Simulation summary

- 2H-YCuO2 in P63/mmc: r²SCAN (remark: doubtful: two programs disagree under PBEsol) k at 193 nm 0.958
- Ga3In3Se4Te2 in Cm, #8: HSE06+D3(BJ) computed Eg^dir 1.203 eV
- rhombohedral InSe, +2% uniaxial strain along [1-100], other dimensions held: r2SCAN+D3(BJ) E_strain 2.478 meV atom⁻¹, σ (uniaxial, tension positive) 1.377 GPa
- AlCo2Zr in Pm-3m, #221: MACE-MPA-0 (machine-learned potential) atomic volume 14 Å^3/atom